Simulation summary

Pd₂Te₂I in Cmmm; r²SCAN+rVV10; density 7.82 g cm⁻³; cohesive energy (E_coh) 3.29 eV per atom; D(E_F) 0.529 per eV per atom
MgMnHf2N4 in I-4m2; r²SCAN; largest local moment 3.88 μB; net magnetization 0.58 T; abs(P(E_F)) 17 %; FM stabilisation energy against the most favourable competing order 21.7 meV per magnetic atom
InSnSBr in Pmn21; optB86b-vdW; density 5.15 g cm⁻³; E_hull (compound itself excluded from the hull) 20 meV per atom
NbNBr₂ in Imm2; HSE; calculated energy band gap 1.46 eV
Os₂ScPa in Fm3̄m; PBEsol, quasi-harmonic to first order; linear thermal expansivity α averaged from 300 K to 1000 K using the PBEsol functional 7.2 ppm/°C; PBEsol coefficient of linear thermal expansion (CLTE) at 300 K, averaged over the three axes 7.0 ppm/°C; average Grüneisen parameter at 300 K (PBEsol) 1.72
TaHfYO₆ in P2₁/c; r²SCAN; electron effective mass m* 5.92 m_e
Sr7H12Br2 in P-6; evGW0; calculated energy band gap 6.30 eV
SnCuHf in P6₃mc; GGA-PBEsol; ρ(300 K) for 8 nm × 8 nm wire 25.6 μΩ·cm